DFT results

IrFe$_7$ (No. 123), Cu$_{\mathrm{Ir}}$, sublattice concentration 1/4 by PBEsol+DMFT -> largest lasting moment of a d shell in the paramagnet 1.992 μB, largest instantaneous moment of a d shell 2.442 μB
Ga$_2$NiCo$_2$IrMn$_2$ (No. 115) by PBEsol+DMFT -> largest lasting moment of a d shell in the paramagnet 3.505 μB, largest instantaneous moment of a d shell 3.676 μB
Co$_2$NbScSb$_2$ (No. 31) by PBEsol+DMFT -> largest lasting moment of a d shell in the paramagnet 0.028 μB, largest instantaneous moment of a d shell 1.720 μB
CoNi2Al4 (R-3m), Cu substituting for Ni, 1 in 8 by PBEsol+DMFT -> largest lasting moment of a d shell in the paramagnet 0.119 μB, largest instantaneous moment of a d shell 1.329 μB
V$_2$WTaS$_8$ (No. 156), neutral v$_{\mathrm{S}}$ (site 6 of 8), supercell size: 36 atoms by PBEsol+DMFT -> largest lasting moment of a d shell in the paramagnet 0.595 μB, largest instantaneous moment of a d shell 1.858 μB
Cr$_5$BSi$_3$ (No. 193), Ti$_{\mathrm{Cr}}$ (8-fold site), sublattice concentration 1/20 by PBEsol+DMFT -> largest lasting moment of a d shell in the paramagnet 0.558 μB, largest instantaneous moment of a d shell 1.958 μB
PtCoIr$_2$ (No. 99), (110) facet, 7.6 Å slab by PBEsol+DMFT -> largest lasting moment of a d shell in the paramagnet 1.068 μB, largest instantaneous moment of a d shell 1.733 μB, mass enhancement of the quasiparticles 1.614
NiInO$_3$ (No. 161) by PBEsol+DMFT -> largest lasting moment of a d shell in the paramagnet 0.711 μB, largest instantaneous moment of a d shell 1.408 μB, mass enhancement of the quasiparticles 2.835